DFT results

Calculations on a (001) thin film of CsLiPbSe2 (about 10 Å thick (on the ordered crystal's own axes), with K for the outermost Cs) with DFT-HSE06 yield a calculated min. direct gap of 2.321 eV.
With HSE12s, we obtain for the (100) surface of Sr2ZnNAs [P21/m] (6.5 Å film) a calculated min. direct gap of 0.901 eV.
With r2SCAN+rVV10, we obtain for the (001) surface of Gd2S3-type Y2O3 [Pnma] (12.8 Å film) a calculated min. direct gap of 2.898 eV. Measurements on bulk Y2O3 (Ia-3) find a band gap of 5.5 eV.
With DFT-HSE06, we obtain for the (100) face of Mg2CuInS4 [I-42m, tetragonal] (5.6 Å film) a calculated min. direct gap of 2.418 eV.